DFT results

Mo2GeSi3 in Amm2, +0.8% uniaxial strain along [100] by DFT-PBEsol → density of states within about 0.2 eV of the Fermi energy 0.096 states/eV per atom, energy relative to the unstrained structure 1.100 meV per atom, stress along the uniaxial loading direction (positive for tension) 3.315 GPa
hcp Au in P63/mmc by DFT (LDA) (remark: doubtful) → density of states within about 0.2 eV of the Fermi energy 0.318 states/eV per atom
Pr2O3 (praseodymium(III) oxide) in P-3m1, +1% uniaxial strain along [0001] by WC → density of states within about 0.2 eV of the Fermi energy 1.910 states/eV per atom, spin polarisation in the vicinity of the Fermi level 100 %, maximum atom-resolved spin moment 1.907 μ_B
W2CoNiSi2 in R-3m by WC → density of states within about 0.2 eV of the Fermi energy 0.504 states/eV per atom, spin polarisation in the vicinity of the Fermi level 14.71 %, maximum atom-resolved spin moment 0.875 μ_B
IrCo2PdSi4 in Pm by DFT (LDA) → density of states within about 0.2 eV of the Fermi energy 0.284 states/eV per atom
SiC in Pmma, at 2 GPa by GFN1-xTB (tight binding) (remark: doubtful: it relaxed to a cell whose proportions differ from the given one's by over 8%) → density of states within about 0.2 eV of the Fermi energy 0.167 states/eV per atom, average vF 7.202 10⁵ m/s
Ba3Ca in Pm-3m by DFT-PBEsol (remark: doubtful) → density of states within about 0.2 eV of the Fermi energy 1.709 states/eV per atom, average vF 2.995 10⁵ m/s
TaNbC2 in R-3m by rSCAN → density of states within about 0.2 eV of the Fermi energy 0.319 states/eV per atom, average vF 7.773 10⁵ m/s
LuPb2VO6 in P4/mmm by DFT-PBEsol → density of states within about 0.2 eV of the Fermi energy 0.165 states/eV per atom
NbWCN in P3m1 by DFT-PBEsol → density of states within about 0.2 eV of the Fermi energy 0.141 states/eV per atom, unscreened plasma energy averaged over polarisation directions 2.090 eV, basal-plane Drude plasma energy ħω_p 2.256 eV, free-carrier plasma energy in the c direction 1.711 eV, ρ0λ averaged over transport directions 41.52 10⁻¹⁶ Ω m², basal-plane ρλ 36.96 10⁻¹⁶ Ω m²
WVSe4 in P-6m2, on the lattice of WMoSe4 by DFT-PBEsol → density of states within about 0.2 eV of the Fermi energy 0.258 states/eV per atom, spin polarisation in the vicinity of the Fermi level -22.54 %, maximum atom-resolved spin moment 1.038 μ_B
Na2MgCd in P63/mmc, +3% uniaxial strain along [1-100] by DFT (LDA) → density of states within about 0.2 eV of the Fermi energy 0.488 states/eV per atom, energy relative to the unstrained structure 1.802 meV per atom, stress along the uniaxial loading direction (positive for tension) 0.700 GPa
AuLi in Pm-3m, on the lattice of AuMg by DFT-PBEsol → density of states within about 0.2 eV of the Fermi energy 0.226 states/eV per atom, average vF 11.12 10⁵ m/s
Fe4Co5Pt in Cmmm by DFT-PBEsol → density of states within about 0.2 eV of the Fermi energy 0.950 states/eV per atom, spin polarisation in the vicinity of the Fermi level -63.03 %, maximum atom-resolved spin moment 2.595 μ_B
Hf2Ni2Sn in P4/mbm, +1% uniaxial strain along [001], other dimensions held by DFT-PBE → density of states within about 0.2 eV of the Fermi energy 0.437 states/eV per atom, energy relative to the unstrained structure 0.961 meV per atom, stress along the uniaxial loading direction (positive for tension) 1.882 GPa
Ti2VMoN2 in Imm2, +2% uniaxial strain along [010], other dimensions held by DFT (LDA) → density of states within about 0.2 eV of the Fermi energy 0.699 states/eV per atom, energy relative to the unstrained structure 6.602 meV per atom, stress along the uniaxial loading direction (positive for tension) 9.227 GPa
Ag5CuIn2 in Pmm2, +2% uniaxial strain along [010] by DFT-PBE → density of states within about 0.2 eV of the Fermi energy 0.340 states/eV per atom, energy relative to the unstrained structure 1.556 meV per atom, stress along the uniaxial loading direction (positive for tension) 0.932 GPa
Ti3Mo2Cu5 in P3m1, at 10 GPa by DFT (r2SCAN) → density of states within about 0.2 eV of the Fermi energy 0.866 states/eV per atom
TaSiC2 in R3m by optB88-vdW → density of states within about 0.2 eV of the Fermi energy 0.388 states/eV per atom, average vF 3.634 10⁵ m/s
ScAuGe in P63mc, +3% biaxial strain in the (11-20) plane by DFT (r2SCAN) (remark: doubtful: the average over energy may be far from the value at the Fermi level itself, and can even change the other way) → density of states within about 0.2 eV of the Fermi energy 0.371 states/eV per atom
Ga4SeTe5 in R-3m by r²SCAN+rVV10 → density of states within about 0.2 eV of the Fermi energy 0.331 states/eV per atom
Ti2ZrMoC4 in C2/m, -1.5% biaxial strain in the (001) plane, other dimensions held by DFT (r2SCAN) → density of states within about 0.2 eV of the Fermi energy 0.319 states/eV per atom, energy relative to the unstrained structure 10.96 meV per atom, direction-averaged in-plane stress σip (positive for tension) -10.98 GPa
Si3C2 in R3m, -1.5% biaxial strain in the (0001) plane by DFT (LDA) → density of states within about 0.2 eV of the Fermi energy 0.159 states/eV per atom
VTaC2 in P4/mmm by DFT (r2SCAN) → density of states within about 0.2 eV of the Fermi energy 0.489 states/eV per atom, average vF 5.342 10⁵ m/s